Computed values

- the gas-phase dissociation NiH(iPr-amd)⁻ → NiH + iPr-amd⁻, iPr-amd: N,N'-diisopropylacetamidinato: ωB97M-V//ωB97X-D3(BJ) (remark: not checked against measurements) 0 K dissociation energy 2.15 eV
- the gas-phase dissociation Nb(O)H(OiPr)2⁺ (rearranged) → NbO(OiPr)2 + H⁺: ωB97M-V//ωB97X-D3(BJ) (remark: not checked against measurements) 0 K dissociation energy 9.60 eV